First-principles data

| formula | space group | case | theory | result |
|---|---|---|---|---|
| GaInBP3 | P3m1 | - | HSE06@PBE | theoretical energy band gap 0.90 eV |
| Pt2 Sc1 | Fd-3m | - | DFT (LDA) | frequency of the lowest Γ-point optical mode (negative values denote imaginary frequencies) -64.27 cm-1 |
| Au1 Li3 | Fm-3m | +3% uniaxial strain along [001], other dimensions held | PET-OMAD-S (machine-learned potential) | strain energy 1.583 meV per atom; uniaxial stress (tension positive) 1.090 GPa |
| TiNiGe half-Heusler | - | - | DFT-PBE | m_e* 0.93 m_e |